| Compound | Space group | Functional | Result |
|---|---|---|---|
| monoclinic ScVSbO6 | C2/c | r2SCAN+U | nearest neighbours (V–O) 1.89 Å; nearest neighbours (Sb–O) 1.96 Å; nearest neighbours (Sc–O) 2.12 Å |
| orthorhombic TiFe3Co4 | Pmmm | r²SCAN | nearest neighbours (Fe–Co) 2.45 Å; nearest neighbours (Ti–Co) 2.49 Å |
| monoclinic LaZrNbN3 | P21/m | r²SCAN | nearest neighbours (Nb–N) 2.15 Å; nearest neighbours (Zr–N) 2.28 Å; nearest neighbours (La–N) 2.49 Å |
| triclinic MnCl3F4 | P-1 | r2SCAN+rVV10 | nearest neighbours (Mn–F) 1.73 Å; nearest neighbours (Cl–Cl) 1.98 Å |
| orthorhombic Ni2B | Pnma | r²SCAN | nearest neighbours (Ni–B) 2.02 Å |
| Sc2OCl2 | C2/m | r2SCAN+rVV10 | nearest neighbours (Sc–O) 2.04 Å; nearest neighbours (Sc–Cl) 2.58 Å |
| BeAt2O6 | P21 | r²SCAN | nearest neighbours (Be–O) 1.63 Å; nearest neighbours (At–O) 1.93 Å |
| cubic Cr2Al3 | P4132 | r²SCAN | nearest neighbours (Cr–Cr) 2.46 Å; nearest neighbours (Cr–Al) 2.73 Å |
| NaNpW2O8 | I-4 | r²SCAN | nearest neighbours (W–O) 1.79 Å; nearest neighbours (Np–O) 2.45 Å; nearest neighbours (Na–O) 2.50 Å |
| monoclinic Pr2MgPtO6 | P21/c | r²SCAN | nearest neighbours (Pt–O) 2.02 Å; nearest neighbours (Mg–O) 2.04 Å; nearest neighbours (Pr–O) 2.39 Å |
| hexagonal ordered Rb0.5K0.5Te | P-62m | r2SCAN+rVV10 | nearest neighbours (Te–Te) 2.78 Å; nearest neighbours (Rb–Te) 3.60 Å; nearest neighbours (K–Te) 3.64 Å |
| Ca2Au3Al4Si2 | Cmmm | r²SCAN | nearest neighbours (Si–Si) 2.40 Å; nearest neighbours (Au–Si) 2.44 Å; nearest neighbours (Au–Al) 2.58 Å; nearest neighbours (Ca–Si) 3.18 Å |
| monoclinic LiTiI4 | P2/m | r2SCAN+U+rVV10 | nearest neighbours (Ti–I) 2.78 Å; nearest neighbours (Li–I) 2.91 Å |
| Sc6PdIn3 | P21/m | r²SCAN | nearest neighbours (Sc–Pd) 2.59 Å; nearest neighbours (Sc–In) 2.94 Å; nearest neighbours (Sc–Sc) 3.12 Å |
| Cu8Au2Ga | P-1 | r²SCAN | nearest neighbours (Cu–Cu) 2.51 Å; nearest neighbours (Cu–Ga) 2.57 Å; nearest neighbours (Cu–Au) 2.62 Å |
| tetragonal HfRh2Au | P4/mmm | r²SCAN | nearest neighbours (Hf–Rh) 2.79 Å; nearest neighbours (Rh–Au) 2.79 Å |